Simulation summary

| Compound | Method | Remark | Harmonic free energy of adsorption at 10 Pa (200 °C) [eV] | Harmonic free energy of adsorption at 10 Pa (300 °C) [eV] | Harmonic free energy of adsorption at 10 Pa (400 °C) [eV] |
|---|---|---|---|---|---|
| BH3/Rh(100) adsorption system | r²SCAN+rVV10//rev-vdW-DF2 | the same calculation in rev-vdW-DF2 missed its lab check on binding energies | -2.23 | -1.99 | -1.76 |
| AlH2(EtCp) adsorbed on Al-terminated Ni2Al3(10-11) | r²SCAN+rVV10//rev-vdW-DF2 | the same calculation in rev-vdW-DF2 missed its lab check on binding energies; an adsorbate's ring lies on the surface, and has nearly left its metal | -1.17 | -0.83 | -0.49 |
| CH3F on the θ-CuAl2(101) surface terminated by Al and Cu | rev-vdW-DF2 | this method missed its lab check on binding energies | 0.76 | 0.94 | 1.13 |